DFT results

According to transition-state theory on rev-vdW-DF2//r2SCAN+rVV10, the reaction C2H5S* → C2H5* + S* at a full inhibitor layer of diethyl disulfide (bound by Et2S2 → 2 C2H5S*; 2.6 per nm²) on bare Mo(110) surface (surface cell area 1.54 nm²) (remark: r2SCAN+rVV10 missed its lab check on layers' densities and losses; the loss may only thin the layer; the product can fall back, so it assumes a further step that takes 1 s; the products may lie far above their lowest places; with estimated vibrations) has a log10 of the net rate per site in s⁻¹, ignoring competing reactions (150 °C) of 8.1, a log10 of the net rate per site in s⁻¹, ignoring competing reactions (250 °C) of 6.7, a log10 of the net rate per site in s⁻¹, ignoring competing reactions (350 °C) of 5.5 and a log10 of the net rate per site in s⁻¹, ignoring competing reactions (450 °C) of 4.7. According to transition-state theory on rev-vdW-DF2//r2SCAN+rVV10, the reaction O-[C3H9Si]* + Si(NCO)4 → O-Si(NCO)3* + [C3H9Si]NCO at a full inhibitor layer of (dimethylamino)trimethylsilane (bound by SiMe3(NMe2) + H* → SiC3H9* + C2H7N; 0.7 per nm²) on methylated amorphous SiO2 (a model of SiOCH), with 2.8 Si-CH3 and 1.4 OH per nm² (1.45 nm² cell, gas at 10 Pa) (remark: not checked against measurements; one patch of a glass that a learned potential made; the slab may have a lower form; with estimated vibrations) has a log10 of the net rate per site in s⁻¹, ignoring competing reactions (150 °C) of -23.4, a log10 of the net rate per site in s⁻¹, ignoring competing reactions (250 °C) of -19.4 and a log10 of the net rate per site in s⁻¹, ignoring competing reactions (350 °C) of -16.7. According to transition-state theory on optB88-vdW//r2SCAN+rVV10, the reaction C8H10N* + H2 → PhNMe2 + H* at a full inhibitor layer of N,N-dimethylaniline (bound by PhNMe2 → C8H10N* + ½ H2; 2.2 per nm²) on clean TiN(100) (surface cell area 1.78 nm², p = 10 Pa) (remark: r2SCAN+rVV10 missed its lab check on layers' densities and losses) has a log10 of the net rate per site in s⁻¹, ignoring competing reactions (150 °C) of -8.4, a log10 of the net rate per site in s⁻¹, ignoring competing reactions (250 °C) of -5.2, a log10 of the net rate per site in s⁻¹, ignoring competing reactions (350 °C) of -3.5 and a log10 of the net rate per site in s⁻¹, ignoring competing reactions (450 °C) of -2.7. According to transition-state theory on rev-vdW-DF2//r2SCAN+rVV10, the reaction O-[C8H11O2Si]* + MoCl5 → O-MoCl4* + [C8H11O2Si]Cl at a full inhibitor layer of trimethoxy(phenyl)silane (bound by SiPh(OMe)3 + H* → SiC8H11O2* + CH4O; 1.8 per nm²), less one molecule per cell, on non-crystalline Al₂O₃ with 7.2 surface OH groups per square nanometer (surface cell area 1.11 nm², p = 10 Pa) (remark: not checked against measurements; an unconfirmed saddle; one patch of a glass that a learned potential made; the slab has a lower form; with estimated vibrations) has a log10 of the net rate per site in s⁻¹, ignoring competing reactions (250 °C) of 0.5, a log10 of the net rate per site in s⁻¹, ignoring competing reactions (400 °C) of 0.2 and a log10 of the net rate per site in s⁻¹, ignoring competing reactions (550 °C) of 0.0. According to transition-state theory on optB88-vdW//r2SCAN+rVV10, the reaction N-H* + HfCl4 → N-HfCl3* + HCl on β-Si₃N₄(0001) covered with Cl (6.0 nm⁻²) and NH (6.0 nm⁻²) (surface cell area 1.50 nm², p = 10 Pa) (remark: r2SCAN+rVV10 missed its lab check on sticking probabilities; a lower path may exist; with estimated vibrations) has a log10 of the net rate per site in s⁻¹, ignoring competing reactions (150 °C) of -38.6, a log10 of the net rate per site in s⁻¹, ignoring competing reactions (250 °C) of -31.3, a log10 of the net rate per site in s⁻¹, ignoring competing reactions (350 °C) of -26.4 and a log10 of the net rate per site in s⁻¹, ignoring competing reactions (450 °C) of -22.7. At the transition-state theory on HSE06-D3(BJ)//r2SCAN+rVV10 level, the reaction O-H* + Hf(MeCp)2Me(OMe) → O-Hf(MeCp)2Me* + MeOH (Hf(MeCp)2Me(OMe) = methoxo(methyl)bis(methylcyclopentadienyl)hafnium) at a full inhibitor layer of ethanol (bound by EtOH + OH* → C2H5O* + H2O; 5.9 per nm²) on amorphous HfO2 with 6.7 OH per nm² (1.19 nm² cell, gas at 10 Pa) (remark: not checked against measurements; a surface atom is drawn up, over an unknown barrier; an unconfirmed saddle; one patch of a glass that a learned potential made; the separated products may be too high; with estimated vibrations) shows a log10 of the net rate per site in s⁻¹, ignoring competing reactions (150 °C) of -29.9, a log10 of the net rate per site in s⁻¹, ignoring competing reactions (250 °C) of -24.9 and a log10 of the net rate per site in s⁻¹, ignoring competing reactions (350 °C) of -21.6. At the transition-state theory on r2SCAN+rVV10 level, the reaction MoO2Cl2 → MoO2Cl* + Cl* at a full inhibitor layer of aniline (bound by aniline + OH* → C6H6N* + H2O; 3.3 per nm²) on hydroxylated (0001) surface of hexagonal La₂O₃ with 10.0 OH groups per nm² (surface cell area 1.20 nm², p = 10 Pa) (remark: not checked against measurements; from a constrained structure, not a true saddle; other bonds change too; the constraint may raise the top; the product can fall back, so it assumes a further step that takes 1 s; the slab has a lower form; the surface has many forms, and lower ones may exist; with estimated vibrations) shows a log10 of the net rate per site in s⁻¹, ignoring competing reactions (250 °C) of -2.4, a log10 of the net rate per site in s⁻¹, ignoring competing reactions (400 °C) of -4.9 and a log10 of the net rate per site in s⁻¹, ignoring competing reactions (550 °C) of -6.6. At the transition-state theory on optB88-vdW//r2SCAN+rVV10 level, the reaction Ru(PhEt)(Et-chd) → Ru(PhEt)* + Et-chd* (Ru(PhEt)(Et-chd) = (1-ethyl-1,4-cyclohexadiene)(ethylbenzene)ruthenium) at a full inhibitor layer of pyridine (bound by pyridine → C5H4N* + ½ H2; 4.7 per nm²) on bare Cu(111) surface (surface cell area 1.48 nm², p = 10 Pa) (remark: not checked against measurements; a surface atom is drawn up, over an unknown barrier; from a constrained structure, not a true saddle; its electronic state is in doubt; the final products' energy is unknown; with estimated vibrations) shows a log10 of the net rate per site in s⁻¹, ignoring competing reactions (150 °C) of -33.1, a log10 of the net rate per site in s⁻¹, ignoring competing reactions (250 °C) of -26.7 and a log10 of the net rate per site in s⁻¹, ignoring competing reactions (350 °C) of -22.3. According to transition-state theory on rev-vdW-DF2//r2SCAN+rVV10, the reaction HfCp(OMe)3 → C8H13HfO3* + H* (by C-H scission; HfCp(OMe)3 = (cyclopentadienyl)trimethoxohafnium) at a full inhibitor layer of butanethiol (bound by BuSH → C4H9S* + ½ H2; 6.1 per nm²), less one molecule per cell, on bare W(110) surface (surface cell area 1.48 nm², p = 10 Pa) (remark: not checked against measurements; an unconfirmed saddle; assumes that the H is carried off; the inhibitors move aside, over an unknown barrier; the reference layer relaxed to a lower form; with estimated vibrations) has a log10 of the net rate per site in s⁻¹, ignoring competing reactions (150 °C) of -24.5, a log10 of the net rate per site in s⁻¹, ignoring competing reactions (250 °C) of -21.3 and a log10 of the net rate per site in s⁻¹, ignoring competing reactions (350 °C) of -19.0. According to transition-state theory on rev-vdW-DF2//r2SCAN+rVV10, the reaction TaCl5 → TaCl4* + Cl* at a full inhibitor layer of butanethiol (bound by BuSH → C4H9S* + ½ H2; 5.7 per nm²) on bare Ru(0001) surface (surface cell area 1.57 nm², p = 10 Pa) (remark: not checked against measurements; an unconfirmed saddle; the inhibitors move aside, over an unknown barrier; the product can fall back, so it assumes a further step that takes 1 s; with estimated vibrations) has a log10 of the net rate per site in s⁻¹, ignoring competing reactions (250 °C) of -26.2, a log10 of the net rate per site in s⁻¹, ignoring competing reactions (400 °C) of -23.4 and a log10 of the net rate per site in s⁻¹, ignoring competing reactions (550 °C) of -21.6. At the transition-state theory on optB88-vdW//r2SCAN+rVV10 level, the reaction N-H* + RuCp2 → N-Ru(C5H5)* + CpH (RuCp2 = bis(cyclopentadienyl)ruthenium) on NH₂/H-terminated Si(100)-(2×1) (one of each per dimer, all NH₂ on the same side of the dimer row) (surface cell area 1.18 nm², p = 10 Pa) (remark: r2SCAN+rVV10 missed its lab check on sticking probabilities; a higher saddle may lie on the way; an upper limit; with estimated vibrations) shows a log10 of the net rate per site in s⁻¹, ignoring competing reactions (150 °C) of -15.1, a log10 of the net rate per site in s⁻¹, ignoring competing reactions (250 °C) of -12.0, a log10 of the net rate per site in s⁻¹, ignoring competing reactions (350 °C) of -9.9 and a log10 of the net rate per site in s⁻¹, ignoring competing reactions (450 °C) of -8.4. At the transition-state theory on HSE06-D3(BJ)//r2SCAN+rVV10 level, the reaction O-[C4H12NSi]* + Ru(EtCp)2 → O-Ru(EtCp)* + [C4H12NSi]EtCp (Ru(EtCp)2 = bis(ethylcyclopentadienyl)ruthenium) at a full inhibitor layer of bis(dimethylamino)dimethylsilane (bound by SiMe2(NMe2)2 + H* → SiC4H12N* + C2H7N; 2.0 per nm²), less one molecule per cell, on native oxide of molybdenum, modeled as amorphous MoO₃ with 4.1 OH per nm² (surface cell area 1.46 nm², p = 10 Pa) (remark: not checked against measurements; from a constrained structure, not a true saddle; its electronic state is in doubt; one patch of a glass that a learned potential made; the adsorbed precursor is ionized, so this holds only at about one per cell; with estimated vibrations) shows a log10 of the net rate per site in s⁻¹, ignoring competing reactions (150 °C) of -36.0, a log10 of the net rate per site in s⁻¹, ignoring competing reactions (250 °C) of -29.3 and a log10 of the net rate per site in s⁻¹, ignoring competing reactions (350 °C) of -24.7. At the transition-state theory on r2SCAN+rVV10 level, the reaction Hf(NMe2)4 → Hf(NMe2)3* + NMe2* (Hf(NMe2)4 = tetrakis(dimethylamido)hafnium) at a full inhibitor layer of aniline (bound by aniline → C6H6N* + H*; 2.7 per nm²), less one molecule per cell, on bare NiSi(010) slab cut from the Pnma cell with b as its shortest edge (surface cell area 1.13 nm², p = 10 Pa) (remark: not checked against measurements; an unconfirmed saddle; the product can fall back, so it assumes a further step that takes 1 s; the slab has a lower form; with estimated vibrations) shows a log10 of the net rate per site in s⁻¹, ignoring competing reactions (150 °C) of -5.4, a log10 of the net rate per site in s⁻¹, ignoring competing reactions (250 °C) of -8.3 and a log10 of the net rate per site in s⁻¹, ignoring competing reactions (350 °C) of -10.3. At the transition-state theory on r2SCAN+rVV10 level, the reaction SiMe3(NMe2) → SiMe3* + NMe2* (SiMe3(NMe2) = (dimethylamino)trimethylsilane) on clean c-TaN(100), distorted (surface cell area 1.54 nm², p = 10 Pa) (remark: this method missed its lab check on sticking probabilities; a structure isn't fully relaxed; the ideal slab's distortion is peculiar to this cell; the product can fall back, so it assumes a further step that takes 1 s; the saddle may be that of another motion) shows a log10 of the net rate per site in s⁻¹, ignoring competing reactions (150 °C) of 3.0, a log10 of the net rate per site in s⁻¹, ignoring competing reactions (250 °C) of 0.1, a log10 of the net rate per site in s⁻¹, ignoring competing reactions (350 °C) of -2.3 and a log10 of the net rate per site in s⁻¹, ignoring competing reactions (450 °C) of -4.0.